Calculated properties

With r2SCAN+rVV10, we obtain for lone Zr adatom on a suspended h-BN sheet, one layer thick, with a tetravacancy of one N and its three neighbours, its 6 edge atoms each saturated with one H (as-landed position, N_sheet = 74 with PBC) a HOMO energy referenced to vacuum at the atom-bearing face of -3.15 eV and a bottom empty electronic level, measured from the vacuum level on the side where the atom sits of -2.08 eV.